DFT results

compound	system	theory	remark	result
beryllium-doped HfO2 in the polar Pca2_1 phase, Be on 3.12% of cation sites with compensating V_O on 1.56% of O sites	(001) film, +2% epitaxial strain, one Hf31BeO63 SQS supercell	HSE06 on r²SCAN+rVV10 geometries	not checked against measurements	calculated band gap E_g (counting any defect levels) 5.33 eV
diamond-cubic germanium	N–S complex (N_Ge–S_Ge), at the measured lattice, charge +1, C3v symmetry, local vibrational mode: the only one, 2-fold degenerate	RPBE	-	harmonic mode frequency ω (64-site supercell, Brillouin zone sampled at one point) 568 cm^-1
clean AlAs (110)	reaction Sn (adatom) + Al (top layer) → Sn (top layer) + Al (adatom) (an adatom's exchange into the top layer), surface supercell of 1.36 nm²	RPBE//r²SCAN+rVV10	not checked against measurements; a structure isn't fully relaxed	ΔE‡ 1.39 eV; activation energy of the reverse reaction 0.76 eV
bare alpha-Al2O3 (0001)	C atom (in C2H6FSi; bonded to 3 H and Si; one of 2 alike) of reacted SiMe3F (split into C2H6FSi (on Al and O) and CH3 (on Al)), adsorption density 0.73 nm⁻²	r²SCAN on r²SCAN+rVV10 geometries	other products may be lower	initial-state Bader charge of C (no core hole) -0.76 e; Bader charge on core-ionised C, counting the hole's positive charge -1.44 e; number of electrons gained by the adsorbate on core-hole formation from Bader analysis, which overestimates the charge transfer 0.10; spread of the C 1s initial-state shifts across like atoms (highest minus lowest) 0.05 eV